compound  space group  case  theory  remark  highest optical phonon frequency at Γ [cm^-1]
tetragonal NaAg₄Br₅  I4/mmm  +1.6% biaxial strain in the (001) plane  MACE-MPA-0 (machine-learned potential)  without LO-TO splitting  149